rhombohedral Ga4BNP4 (R3m, no. 160) | HISS | computed lowest direct band-gap energy E_dir 0.912 eV | directionally averaged hole effective mass (harmonic mean) 0.298 mₑ
monoclinic Ba2Bi2O2S3 (C2/m, no. 12), -1.5% (100) biaxial strain | DFT-r2SCAN | computed lowest direct band-gap energy E_dir 2.097 eV
ilmenite CdSnO3, +1.2% (10-10) biaxial strain | DFT-HSE06 | computed lowest direct band-gap energy E_dir 2.765 eV; vs experimental value: unstrained CdSnO3 (ilmenite, R-3): band gap 3.07 eV
rhombohedral ordered Sc0.5In0.5N (R3m, no. 160), -1.5% (0001) biaxial strain | DD-RSH-CAM | computed lowest direct band-gap energy E_dir 2.450 eV
tetragonal InGa5As6 (P-4m2, no. 115) | DFT-PBEsol | computed lowest direct band-gap energy E_dir 0.180 eV
monoclinic Bi2TlO4F (C2/m, no. 12) | DFT (LDA) | computed lowest direct band-gap energy E_dir 1.659 eV
monoclinic NaAuS2 (C2/m, no. 12) | DFT-HSE06 | computed lowest direct band-gap energy E_dir 2.118 eV
orthorhombic Na2PbI4 (Cmmm, no. 65), -1.2% (001) biaxial strain | DD-RSH-CAM | computed lowest direct band-gap energy E_dir 4.545 eV
orthorhombic MgZn3STe3 (Amm2, no. 38) | DFT-HSE06 | computed lowest direct band-gap energy E_dir 1.408 eV
CsZnSb (P63/mmc) | RS-DDH+SOC | computed lowest direct band-gap energy E_dir 0.869 eV
orthorhombic HfSnO4 (Pmn21, no. 31) | HSEsol | computed lowest direct band-gap energy E_dir 2.737 eV
AlB4N5 (Imm2), at 6 GPa | OFR2 | computed lowest direct band-gap energy E_dir 3.373 eV
monoclinic PtTeBr2 (P21/m, no. 11) | evGW@r2SCAN | computed lowest direct band-gap energy E_dir 2.539 eV
InGa2AlSb4 (I-4), +1% uniaxial strain along [110] | DFT-HSE06 | computed lowest direct band-gap energy E_dir 0.911 eV | total energy per atom referenced to zero strain 0.762 meV/atom | axial stress under uniaxial loading (tensile positive) 0.798 GPa
orthorhombic Cu2ZnSiSe2Te2 (Fmm2, no. 42), [001] axis strained by +2%, remaining dimensions unchanged | mTASK | computed lowest direct band-gap energy E_dir 0.987 eV
rhombohedral LiLuS2 (R-3m, no. 166) | DFT-HSE06 | computed lowest direct band-gap energy E_dir 4.174 eV | directionally averaged hole effective mass (harmonic mean) 0.807 mₑ